Simulation summary

| Formula | Space group | Case | Method | Remark | Result |
|---|---|---|---|---|---|
| the reactant complex of the gas-phase ligand exchange WOCl4 + SiH3N(CH3)2 → WO(N(CH3)2)Cl3 + SiH3Cl | - | singlet | PW6B95-D3(BJ)//ωB97X-D3(BJ) | not checked against measurements | relative enthalpy at 298 K (vs. separated reactants) -61.8 kJ/mol |
| amorphous Si$_3$N$_4$ with 4.3 × 10¹⁴ F/cm² and 4.3 × 10¹⁴ NH/cm² | - | reaction F* + BuSH → SBu* + HF (BuSH = butanethiol), 1.16 nm² supercell | rev-vdW-DF2//r²SCAN+rVV10 | not checked against measurements; its edge-sharing tetrahedra may be unusually reactive; one patch of a glass that a learned potential made; the slab has a lower form | reaction energy to the adsorbed products, relative to the separated reactants 0.30 eV; reaction energy to the fully separated products, referenced to the separated reactants 0.70 eV; reaction energy for desorption of the gaseous product 0.40 eV |
| gas-phase dissociation Te(iPr)F → Te(iPr) + F | - | - | PBE0-D3(BJ)//ωB97X-D3(BJ) | not checked against measurements; a structure keeps a stray imaginary mode | 0 K bond dissociation energy 3.48 eV |
| niobium metal (Nb) | No. 229 | self-supporting film (orientation (100), thickness 1.16 nm), 7 monolayers, 300 K, transport along [001] | PBEsol + non-self-consistent spin-orbit coupling on rescaled r²SCAN geometries | not checked against measurements | Sharvin conductance per unit width 17.4 G₀/nm; ballistic electrical conductance divided by cross-section area 1.17 ×10¹⁵ S/m²; per-area ballistic conductance ratio (G/A)/(G/A)_bulk 0.593; σ/σ$_{bulk}$ (same constant τ) 0.451 |